tetragonal MgSrBa₂ (P4mm)
functional: r²SCAN
absorptive part of the interband relative permittivity at 3 eV: 4.3
absorptive part of the interband relative permittivity at 5 eV: 1.5

tetragonal ordered SrMg₀.₅Zn₁.₅Ga₂ (P4̄m2)
functional: r²SCAN
absorptive part of the interband relative permittivity at 0.5 eV: 42
absorptive part of the interband relative permittivity at 0.75 eV: 28
absorptive part of the interband relative permittivity at 1 eV: 18
absorptive part of the interband relative permittivity at 1.25 eV: 18
absorptive part of the interband relative permittivity at 1.5 eV: 20
absorptive part of the interband relative permittivity at 2 eV: 12